When HfSiO4 (hafnon (zircon structure), I41/amd) is measured, the formation enthalpy is -2050.6 kJ/mol (298 K, drop solution calorimetry). We ran WC on HfSiO4 in I-4m2 and found that its E_form is -3.0 eV atom⁻¹.
When ZrMo2IrSi4 in Pm is calculated with PET-OMat-S (machine-learned potential), the Hill shear modulus is 72.92 GPa, the Young's modulus (Voigt–Reuss–Hill average) is 193.2 GPa, the Poisson's ratio (Hill) is 0.325, the polycrystalline P-wave velocity is 5.876 km/s, the transverse elastic wave velocity in the polycrystal is 2.994 km/s and the Debye characteristic temperature from elastic data is 405.0 K.
We ran PBE on Hf2W2C3 in R-3m (+0.5% axial strain in the [0001] direction) and found that its mean lateral strain ε_lat is -0.100 %.
When MgSn4O5 in P6_3mc is calculated with PBEsol, the density is 5.396 g/cm3, the average nearest-neighbor distance is 2.139 Å, the unit cell dimension a is 3.319 Å, the cell length c is 37.37 Å and the average of the 4 shortest interatomic distances from the Sn site is 2.399 Å.
When AlBNP in P3m1 is calculated with r2SCAN, the E_form is -0.9 eV atom⁻¹.
When Sr2ZrPbO6 in Amm2 (at 2 GPa) is calculated with PET-OMat-S (machine-learned potential), the volume per atom is 15 A^3/atom.
When HfZr2NbN4 in R3m (-0.75% axial strain in the [0001] direction) is calculated with PBEsol, the mean lateral strain ε_lat is 0.239 %.
We ran PBE on Al2NP in P3m1 (-1% biaxial strain in the (11-20) plane) and found that its energy difference ΔE with respect to the unstrained lattice is 2.241 meV atom⁻¹ and its direction-averaged in-plane stress σ_ip (positive for tension) is -2.373 GPa.
We ran r2SCAN+rVV10 on LaOBiS2 in P4/nmm (+0.75% uniaxial strain along [110]) and found that its volume per atom is 23 A^3/atom.
We ran PET-OMat-S (machine-learned potential) on Ba2TiSnO6 in Fm-3m (under biaxial strain of +1.6% in the (001) plane, other dimensions fixed) and found that its energy difference ΔE with respect to the unstrained lattice is 7.191 meV atom⁻¹ and its direction-averaged in-plane stress σ_ip (positive for tension) is 4.982 GPa.
We ran PBE+D3(BJ) on ZrSSe in P6_3mc (remark: doubtful) and found that its cell length c is 12.24 Å.
When Na5CoSO2 in P4/mmm (-1.5% biaxial strain in the (001) plane, other dimensions held) is calculated with PBE, the lowest optical phonon frequency at Γ (imaginary shown as negative) is 81.66 cm^-1.
We ran LDA on Sr2FeI6 in Fm-3m and found that its unit cell dimension a is 10.44 Å, its density is 5.801 g/cm3 and its average nearest-neighbor distance is 2.791 Å.
We ran PBEsol on Ba2SbNbTe6 in P-3m1 (at 1 GPa) and found that its unit cell dimension a is 7.497 Å, its cell length c is 6.637 Å, its density is 6.450 g/cm3, its average nearest-neighbor distance is 3.013 Å, its min. Te–1NN distance is 2.813 Å and its maximum first-shell bond length around tellurium is 2.924 Å.
We ran PBE on a sheet of V2O5 (+2.4% uniaxial strain along a shortest lattice vector, other dimensions held) (remark: doubtful) and found that its hole effective mass (harmonic mean over directions) is 4.820 m_0.
When SnZn4SSe4 in C2/m is calculated with PBEsol, the density is 6.236 g/cm3, the average nearest-neighbor distance is 2.579 Å, the unit cell dimension a is 12.54 Å, the length of lattice vector b is 3.793 Å, the cell length c is 9.371 Å and the β (conventional cell) is 119.6 degrees.
When WMoTeSe3 in P1 (+2% axial strain in the [001] direction) is calculated with rVV10 (remark: doubtful: it relaxed to a cell whose proportions differ from the given one's by over 8%), the electron effective mass is 0.68 m_0.
We ran AM05 on In2GaBAs4 in I-4 ((100) plane strained biaxially by +1%) and found that its computed E_g^dir is 0.492 eV.
We ran PBEsol on Sc2In2GaN5 in R3m (+1% axial strain in the [0001] direction) and found that its mean lateral strain ε_lat is -0.192 %.
When a two-dimensional crystal of Al4TeSe2S is calculated with HSE06@PBE (remark: doubtful), the conduction band minimum below the vacuum level is 3.7 eV.
We ran r2SCAN on LiAgC12 in P6/mmm (remark: doubtful: it relaxed to a cell whose proportions differ from the given one's by over 8%) and found that its E_form is 0.0 eV atom⁻¹.
We ran PBE on Ag3CuNi2Sn2 in P-4m2 and found that its average DOS within approximately ±0.2 eV of the Fermi level is 0.449 states/eV per atom.
When VAlSe3 in R32 is calculated with PBEsol, the density is 5.277 g/cm3, the average nearest-neighbor distance is 2.519 Å, the unit cell dimension a is 6.365 Å, the cell length c is 16.94 Å and the average of the 4 shortest interatomic distances from the Se site is 2.533 Å.
We ran MACE-MPA-0 (machine-learned potential) on SnGe9 in R3m and found that its E_form is 0.0 eV atom⁻¹.